Compound	Symmetry	Theory	Calculated E_gap [eV]
Ga2Sc2YN5	No. 166	DFT (PBEsol)	0.89